Simulation summary

Within a mean-field microkinetic model on RPBE//rev-vdW-DF2 (worse than guessing on published processes), Cu(111) surface under thermal ALD of Cu with [CuCl]3, O2 and NH3 supplied in turn (doses: 10 Pa for 2 s then 100 Pa for 10 s then 100 Pa for 10 s, with 5 s purges) (remark: this model missed its lab check; growth may be false or begin too cold, as the functionals may put it too far downhill; saturation is unsure, as dense layers rebuild the surface; no growth of Cu, with solid Cu3N (which is unstable to its elements at 300 °C, and so stands for an impure film) favoured; not yet steady) is found to have a net number of Cu atoms deposited per unit area per cycle at 200 °C of -0.0057 atoms/nm².